DFT results

| compound | case | theory | remark | result |
|---|---|---|---|---|
| gallium(III) nitride | B–Sc defect pair (B_{Ga}–Sc_{Ga}), charge 0, atom: B with 4 N at 1.61 to 1.74 Å, part of the defect | r2SCAN ΔSCF | such values missed their lab check, which had only other elements | ΔEB(B 1s) relative to B_Ga (q = 0) -0.07 eV; initial-state term of ΔEB(B 1s) (reference: B on the Ga site, defect charge 0) -0.08 eV; core-hole screening contribution to the B 1s binding-energy shift with respect to substitutional B_Ga with charge 0 0.01 eV |
| clean TiN(100) surface | B atom (bonded to 3 C, and to N of the surface) of intact adsorbed BMe3, coverage 0.86 × 10¹⁴ cm⁻² | RPBE ΔSCF on r2SCAN+rVV10 geometries | not checked against measurements; the hole is probably overscreened in this small cell | core-level B 1s binding-energy shift (relative to B bonded to 3 C in gaseous BMe3, after adding the adsorbate-free surface's work function) -3.19 eV |